Simulation summary

## Sr₃Gd₄O₉ (R3, rhombohedral), neutral interstitial Sr (Srᵢ), 32-atom supercell, referenced to the pure elements
DFT (r2SCAN) results
energy of formation: 2.63 eV

## FeCo2SiGe (Pmma)
PBEsol+DMFT results
maximum PM-phase persistent d-shell moment: 1.807 Bohr magnetons
instantaneous d-shell moment (maximum over sites): 2.289 Bohr magnetons

## Ir₃Cu₂ (R3̄m, rhombohedral), (101̄1) face, 4.6 Å thick layer
hybrid DFT (HSE06) results
remark: doubtful: the cells may differ in a second way, such as a distortion that only some of them made, so their differences needn't come from the stated change
electronic density of states near the Fermi level (within about 0.2 eV): 0.878 states/eV per atom

## Ag₇Al₃ (Pmm2, orthorhombic)
DFT (r2SCAN) results
cell volume per atom: 16.8 Å^3/atom

## ordered Mg₀.₅Zn₀.₅O (Pna2₁, orthorhombic), (100) face, 8.5 Å thick layer
rigid-ion Morse (force field) results
surface energy: 1.22 J/m²

## Y₅BSe₄ (I4/m, tetragonal), In substituting for Y (InY) (next to 2 B and 4 Se), 1-in-15 replacement
hybrid DFT (HSE06) results
ΔE_sub: 3.85 eV

## ordered Ba₂Zn₀.₂₅Hg₀.₇₅As₀.₅P₁.₅ (P1, triclinic)
N12 results
remark: doubtful: it includes the strain energy of another functional's geometry
mixing energy relative to Ba₄Hg₂AsP₃ and Ba₄Zn₂AsP₃ in the P1 structure: 3.149 meV/atom

## AgCd₂GaO₄ (I4̄2m, tetragonal), (100) face, 12.8 Å thick layer
DFT (r2SCAN) results
surface energy: 1.23 J/m²

## PdAuIn₄ (P4/mmm, tetragonal), (101) face, 11.1 Å thick layer
DFT (r2SCAN) results
electronic density of states near the Fermi level (within about 0.2 eV): 0.457 states/eV per atom

## BaAuGa₂ (Cmcm, orthorhombic), (001) face, 7.2 Å thick layer
r2SCAN+SOC results
remark: doubtful: it includes the strain energy of another functional's geometry
surface energy: 0.70 J/m²

## Sr2Mg5In3 (P-4m2)
DFT (r2SCAN) results
a: 4.678 Å
lattice parameter c: 13.12 Å

## MgCd₄HgS₆ (Cm, monoclinic), neutral Hg-on-Cd antisite (HgCd) (site 2 of 4), simulation box of 36 atoms
hybrid DFT (HSE06) results
calculated maximum bandgap in the neighbourhood of the Fermi energy: 1.999 eV
calculated ε(lowest unoccupied) − ε(highest occupied): 1.999 eV

## CsNaHgTe₂ (C2/m, monoclinic), S substituting for Te (STe), 1-in-12 replacement
HISS results
calculated maximum bandgap in the neighbourhood of the Fermi energy: 2.813 eV
calculated ε(lowest unoccupied) − ε(highest occupied): 2.813 eV

## Mg3Ru (I4/mmm), (100) surface, 8.2 Å film
HISS results
electron work function: 3.40 eV

## YZr₅In₆ (Immm, orthorhombic), (001) face, 6.7 Å thick layer
DFT (r2SCAN) results
surface energy: 1.43 J/m²

## TiCrAlC (P6̄m2, hexagonal), (112̄0) face, 4.4 Å thick layer
DFT (r2SCAN) results
electron work function: 3.69 eV

## KSrBr₃ (Cmcm, orthorhombic), (100) face, 8.8 Å thick layer
DFT (r2SCAN) results
calculated lowest direct band-gap energy E_dir: 4.209 eV

## Ti₄GaC₂Se (P6̄m2, hexagonal), (112̄0) face, 7.8 Å thick layer
hybrid DFT (HSE06) results
electronic density of states near the Fermi level (within about 0.2 eV): 0.395 states/eV per atom

## PuCo2Si2 (Fmmm), Pt substituting for Co, 1 in 12
DFT-PBEsol results
ΔE_sub: -0.57 eV

## BeZnTe₂ (Pmc2₁, orthorhombic)
hybrid DFT (HSE06) results
calculated lowest direct band-gap energy E_dir: 2.704 eV

## orthorhombic lanthanum gallate, Ca substituting for La (CaLa), 1-in-8 replacement
DFT (r2SCAN) results
total spin moment per cell: 0.991 Bohr magnetons
max. atomic spin moment m_s: 0.053 Bohr magnetons

## Ca₈Al₁₁NiO₂₆ (P4̄, tetragonal)
r2SCAN+rVV10 results
max. atomic spin moment m_s: 1.974 Bohr magnetons

## Bi₂Sb₄SeTe₈ (C2/m, monoclinic)
PBEsol+D3(BJ) results
remark: doubtful: it includes the strain energy of another functional's geometry
formation energy per atom: -0.13 eV per atom

## Co₃Se₄O₁₀Cl₂ (C2/m, monoclinic), In substituting for Co (InCo) (site 1 of 2), 1-in-6 replacement
vdW-DF2 results
remark: doubtful: the cells may be in different spin or electronic states, so their differences needn't come from the stated change
total spin moment per cell: 14 Bohr magnetons

## GaAl₃BAs₅ (Imm2, orthorhombic)
DFT-PBEsol results
remark: doubtful
low-frequency dielectric constant: 13.3

## W3SnS4Se4 (Pm), neutral Sn-on-W antisite (next to 1 S and 5 Se), 24-atom cell
rVV10 results
electronic density of states near the Fermi level (within about 0.4 eV): 0.424 states/eV per atom

## In₃Ga₃As₄Sb₂ (Pm, monoclinic), neutral In-site vacancy (VIn) (site 3 of 3), 24-atom supercell, referenced to the pure elements
DFT (LDA) results
remark: doubtful
energy of formation: 1.97 eV

## In₂Al₄AsPSb₄ (Cm, monoclinic)
SevenNet-0 (machine-learned potential) results
cell volume per atom: 29.2 Å^3/atom

## NaPoSe₂ (I4₁/amd, tetragonal), (101) face, 16.0 Å thick layer
hybrid DFT (HSE06) results
calculated bandgap energy: 0.00 eV

## Zn₂GaNO₂ (Cmc2₁, orthorhombic), Pb substituting for Ga (PbGa), 1-in-6 replacement
r2SCAN+rVV10 results
max. atomic spin moment m_s: 0.190 Bohr magnetons

## NaLuSe₂ (R3̄m, rhombohedral), (112̄0) face, 6.0 Å thick layer
r2SCAN+SOC results
conduction band minimum below the vacuum level: 2.85 eV

## SnPtS₃Te (Cm, monoclinic), Bi substituting for Te (BiTe) (site 1 of 2), 1-in-4 replacement
DFT (r2SCAN) results
electronic density of states near the Fermi level (within about 0.4 eV): 0.194 states/eV per atom